Compound; Space group; System; Theory; Remark; Result
β-Si3N4; P63/m; interstitial H next to interstitial O; HSE06; -; "metastable trap level Et − Ev (0/+1) 1.25 eV; metastable donor ionization energy (0/+1) 4.52 eV; metastable trap level Et − Ev (-3/-2) 4.12 eV; metastable trap depth Ec − Et (-3/-2) 1.65 eV"
baddeleyite-type HfO₂; -; complex of a S-on-O substitution and an In-on-Hf substitution; HSE06; "In_Hf–S_O(+5) can rearrange into a lower defect; In_Hf–S_O(+5) may not be converged; a level of In_Hf–S_O may be missing"; "metastable trap level Et − Ev (+4/+5) 1.75 eV; metastable trap depth Ec − Et (+4/+5) 3.94 eV"